Simulation summary

[transition-state theory on r2SCAN+rVV10] methylated a-SiO₂ representing SiOCH, with surface densities of 2.8 nm⁻² for Si-CH₃ and 1.4 nm⁻² for OH, reaction PhPO3H2 → C6H6O3P* + H* (by O-H scission, opening one of the surface's Si-O bonds; PhPO3H2 = phenylphosphonic acid), 1.45 nm² cell, gas at 10 Pa (remark: this method missed its lab check on sticking probabilities; a lower path may exist; one patch of a glass that a learned potential made; the product can fall back, so it assumes a further step that takes 1 s; the slab may have a lower form; with estimated vibrations): log10(r_net / s⁻¹) per site at 150 °C, competing reactions neglected = -9.7, log10(r_net / s⁻¹) per site at 250 °C, competing reactions neglected = -10.0, log10(r_net / s⁻¹) per site at 350 °C, competing reactions neglected = -10.8, log10(r_net / s⁻¹) per site at 450 °C, competing reactions neglected = -11.5
[HSE06 on r2SCAN geometries] low-density non-crystalline InGaZnO₄ (mass density 4.75 g/cm³), O atom (bonded to 2 In and 1 Zn; 3.59 Å from the defect) at interstitial H (charge -1; as a hydroxyl; nearest metals In at 2.5 Å, Zn at 2.5 Å, In at 2.8 Å, Ga at 2.9 Å and In at 3.0 Å) (remark: such values missed their lab check; a learned potential made the glass; metals trap two of the electrons, and in HSE06 such forms are almost never as stable as charge +1): electric quadrupole coupling constant C_Q of the O-17 nucleus = 5.81 MHz
[r2SCAN+rVV10] SiMe3(OEt) adsorbed on bare Cu2O(111), coverage 0.81 per nm², intact: shortest bond from adsorbate O to surface Cu = 1.96 Å, maximum adsorption-induced Si–O bond length change = 0.059 Å, maximum adsorption-induced C–O bond length change = 0.043 Å, maximum adsorption-induced Si–C bond length change = -0.014 Å
[r2SCAN ΔSCF on r2SCAN+rVV10 geometries] bare GaAs (110) substrate, Hf atom (in C6H18HfN3; bonded to 3 N, and to 2 As of the surface) of the adsorbed product of the step Hf(NMe2)4 → Hf(NMe2)3* + NMe2*, coverage 0.74 per nm² (remark: not checked against measurements; the product may have lower forms; less sure, as electrons probably drifted into a level that the hole pulls down; less sure for a transition metal in a compound): XPS chemical shift of Hf 4f7/2 with respect to Hf bonded to 4 N in TDMAHf vapor = 0.67 eV, final-state (screening) part of the Hf 4f7/2 shift (relative to Hf bonded to 4 N in gaseous Hf(NMe2)4) = -1.78 eV
[r2SCAN+rVV10 in VASP] HF adsorbed on GaN(0001) with 3/4 ML Cl (three Cl per four top Ga atoms), coverage 0.95 per nm², intact (remark: not checked against measurements; distant slab atoms move, so it may depend on the cell's size; the slab has an unscreened polarization field): adsorption energy E_ads (negative = exothermic) = -0.52 eV
[r2SCAN] amorphous GaZnO_x (Ga/Zn = 1/5), Zn atom (neighbours O at 1.91, 1.93 and 1.93 Å; nearest metal Zn at 2.95 Å; 1.92 Å from the defect) at an O vacancy (charge +1; the missing O was bonded to 4 Zn; nearest metals Zn at 1.7 Å, Zn at 1.9 Å, Zn at 2.1 Å, Zn at 2.5 Å and Zn at 3.4 Å) (remark: a learned potential made the glass; this form is never the stable one in HSE06): s-like net spin within the atom's PAW radius = 0.007 electrons, p-orbital spin population in the atom's PAW sphere = 0.017 electrons, d-projected spin population within the atomic PAW sphere = 0.009 electrons
[r2SCAN+rVV10] 5-cation-layer CeO₂(111) slab (fluorite, Fm-3m) in vacuum, with 5 H2O taken up on each face per 51 Å² cell (remark: not checked against measurements): cation sublattice layer spacing L1–L2 (L1 at the surface, both faces averaged) = 3.125 Å, cation sublattice layer spacing L2–L3 (L1 at the surface, both faces averaged) = 3.134 Å
[HSE06 (partly with r2SCAN force constants) + T-matrix and Boltzmann transport] rutile SnO2 (space group P42/mnm), N on O's site, charge -1, no free-carrier scattering, 1e20 defects/cm³, averaged over directions (remark: the same calculation in r2SCAN missed its lab check on dopants that give free carriers; the defect's scattering is probably a little low): κph at T = 200 K = 74.7 W/m·K, κph at T = 400 K = 32.2 W/m·K, κph at T = 600 K = 20.5 W/m·K
[optB88-vdW on rev-vdW-DF2 geometries] bare monoclinic HfO2(001), ordered monolayer of the thiol C2H6S (R-SH → RS* + H*, R = ethyl, H* on a surface anion), 3.79 molecules per nm², 1 per cell (remark: this kind of calculation missed its lab check; such changes were mostly too negative): ΔWF upon coating (vacuum-level offset, band bending not included) = -1.23 eV
[PBEsol + Boltzmann transport with a constant relaxation time] LuB2C2 (space group P4/mbm), r2SCAN structure (remark: the same calculation in r2SCAN missed its lab check on Hall coefficients for a constant mean free path): ordinary Hall coefficient R0 at 295 K in a weak field parallel to a (negative for electron-like carriers) = -2.40 ×10⁻¹⁰ m³/C, low-field ordinary RH (295 K, H ∥ c) = -2.83 ×10⁻¹⁰ m³/C, direction-averaged ordinary low-field Hall coefficient RH at 295 K (negative for electrons) = -2.54 ×10⁻¹⁰ m³/C
[HSE06-D3//r2SCAN+rVV10] BCl₃ on Si(100)-(2×1) with each dimer atom capped by a single Cl, coverage 0.85 per nm², intact (remark: not checked against measurements): adsorption energy E_ads (negative = exothermic) = -0.30 eV
[transition-state theory on optB88-vdW//r2SCAN+rVV10] amorphous MoO₃ with 4.1 OH/nm² (model of the native oxide on Mo), bis(ethylcyclopentadienyl)ruthenium adsorbed, 1.46 nm² cell (remark: not checked against measurements; an electron probably moves on adsorption; its electronic state is in doubt; one patch of a glass that a learned potential made; the adsorbed molecule is an ion): Arrhenius activation energy for molecular desorption (250 °C) = 1.51 eV, base-10 logarithm of the rate constant for desorption of the intact molecule in s⁻¹ at 150 °C = -1.2, base-10 logarithm of the rate constant for desorption of the intact molecule in s⁻¹ at 250 °C = 2.2, base-10 logarithm of the rate constant for desorption of the intact molecule in s⁻¹ at 350 °C = 4.5, base-10 logarithm of the rate constant for desorption of the intact molecule in s⁻¹ at 450 °C = 6.2
[optB88-vdW//r2SCAN+rVV10] a-Si₃N₄ slab terminated by NH₂ (4.3 nm⁻²) and NH (4.3 nm⁻²), reaction [C2H3O2]* + Ru(C6H6)(chd) → [C2H3O2]Ru(C6H6)* + chd (Ru(C6H6)(chd) = (benzene)(1,3-cyclohexadiene)ruthenium) at a full inhibitor layer of acetic acid (bound by AcOH + NH2* → C2H3O2* + NH3; 4.3 per nm²), less one molecule per cell,, 1.16 nm² cell (remark: not checked against measurements; from a constrained structure, not a true saddle; its edge-sharing tetrahedra may be unusually reactive; one patch of a glass that a learned potential made; the slab has a lower form; the true top may be higher): transition-state energy referenced to the reactants at infinite separation = 1.74 eV, ΔE‡ (from the adsorbed state) = 2.78 eV
[r2SCAN+rVV10] phosphosilicate glass (PSG) with P:Si = 1:8 (Si₃₂P₄O₇₄ model), reaction Si-O + NH3 → Si-NH2 + H-O of one molecule with one Si-O bond, at one 1.6 Å bond picked as typical, with the attacked Si bonded to 4 O, and the leaving O to 2 Si at an angle of 161° to the bond (remark: barely checked against measurements; the glass is a bond-switching model; probably about 0.2 eV too low, to judge by coupled cluster on molecules; the attacked bond doesn't fully break): reaction barrier measured from the free molecule and the empty glass = 1.95 eV, transition-state energy above the molecule's lowest state beside the bond = 2.38 eV
[rev-vdW-DF2] CH₃C(C)C(CH)(CH₃)O* on Ru(0001) (remark: this method missed its lab check): formation energy (gas-phase references: CH₄, H₂O, H₂) = 4.86 eV
[ωB97M-V/SMD//B3LYP-D4] wet chemical oxidation of the Si-Si bond in silicon (cluster model SiH(OH)₂-SiH₃) by aqueous HO₂⁻, 3 further explicit waters, etchant at 1 mol/L, multistep oxidation (remark: this method missed its lab check; the change with temperature is unreliable): Gibbs free energy barrier at 80 °C (largest rise from the reactants or any preceding minimum) = 28.7 kJ/mol, log₁₀(k_TST/s⁻¹) per bond (80 °C, [etchant] = 1 M) = 8.6
[RPBE on r2SCAN geometries] CoSi2 (space group Fm-3m), Ge on Si's site (remark: not checked against measurements): defect formation energy of dissolved Ge, chemical potentials fixed by bulk Ge and bulk Si = 0.72 eV
[r2SCAN+rVV10] a-SiBCN (8 at.% H, Si₂₈B₂₄N₅₄C₈H₁₀ supercell), reaction Si-N + NH3 → Si-NH2 + H-N of one molecule with one Si-N bond, at one 1.71 Å bond picked for a low transition state, with the attacked Si bonded to 2 N and 1 C, and the leaving N to 3 Si at angles of 112° and 114° to the bond, at the transition state (remark: the glass is a bond-switching model; the attacked bond doesn't fully break): atoms-in-molecules (AIM) charge on the Si undergoing attack = 2.94 e, leaving N Bader charge = -2.14 e, QTAIM charge of the molecule's N atom = -1.56 e, q_Bader(transferred H) = 0.47 e
[r2SCAN+rVV10] hydroxylated α-Al2O3(1-102), with 4.1 terminal OH and 4.1 bridging OH per nm², band of the O-H stretch of OH bonded to Al (5 modes per cell), 1.2 nm² cell (remark: not checked against measurements): IR intensity per cell with the field normal to the surface = 80 km/mol
[RPBE//rev-vdW-DF2] surface dissociation step CH₂CCHCCH₂* + * → CH₂CCHCCH* + H* on Al/Rh-terminated RhAl(110) (remark: the barrier may be far too high, as the path may not begin at the reactant's lowest pose): barrier height from the adsorbed reactant to the transition state = 0.84 eV
[RPBE//rev-vdW-DF2] the reaction PO* → O* + P* on Mo(110) (remark: not checked against measurements): ΔE_rxn (species adsorbed separately) = -1.77 eV
[HSE06+rVV10 on r2SCAN+rVV10 geometries] one Rh atom on a free-standing octahedral (1T) ZrS₂ monolayer missing one S atom from the upper face and a nearest S atom from the lower face, where it lands, in a periodic sheet of 46 atoms (remark: the spin state depends on the k-mesh): highest occupied level relative to vacuum on the atom side = -5.24 eV, LUMO energy relative to the vacuum level on the atom's side = -4.88 eV
[RPBE + a wind-force scattering model] Cu (space group Fm-3m, no. 225), Ga solute–vacancy exchange jump into a neighboring Cu site, 2.53 Å jump with fractional vector 0, 0.5, 0.5 (remark: the same calculation in r2SCAN missed its lab check): wind effective valence times resistivity, K, with the current parallel to the atomic jump (negative sign for a wind force along the electron flow) = -181 μΩ cm
[scalar-relativistic r2SCAN] neutral Be atom interacting with a neutral Sc atom in vacuum, lowest electronic state found, spin-unrestricted: net number of unpaired electrons at 2.2 Å = 3